DFT results

Within r2SCAN+D3(BJ), AgF₂H in P6₃/mmc, No. 194 (+3% shear strain between [1-100] and [0001]) is found to have a lowest optical phonon at the zone centre (negative if imaginary) of 12.27 cm⁻¹, a mean electronic relative permittivity of 2.320 and a long-wavelength refractive index (mean over directions) of 1.523.